Calculated properties

Formula; Case; Theory; Isotropic HFCC for ¹³C [MHz]; Axial component b of the carbon-13 hyperfine tensor (A∥ = a + 2b) [MHz]; Spin-up minus spin-down electron count in the atom's Voronoi cell [electrons]; Spin-up minus spin-down s occupation in the atom's PAW sphere [electrons]; p-orbital spin population in the atom's PAW sphere [electrons]
diamond (carbon); oxygen-sulfur pair (O_C–S_C), charge +1, spin 1/2, about Cs symmetry, nucleus: C with 4 C at 1.50 to 1.56 Å, 1.5 Å from the atom with the most spin; HSE06; -18.3; 0.77; -0.008; -0.003; -0.016